Q: What does r²SCAN give for Ba6PdAg3 in P2_1/c?
A: The Ba 5p PDOS per atom integrated over occupied states is 6.0, the Ba 5p-band center vs. EF (occupied states) is -14.47 eV, the Pd 4d PDOS per atom integrated over occupied states is 9.7, the Pd 4d-band center vs. EF (occupied states) is -3.05 eV, the Ag 4d PDOS per atom integrated over occupied states is 9.9 and the Ag 4d-band center vs. EF (occupied states) is -4.91 eV.

Q: What does r²SCAN give for Y3CoNi3 in C2/m?
A: The magnetization M is 0.00 Bohr magnetons per atom.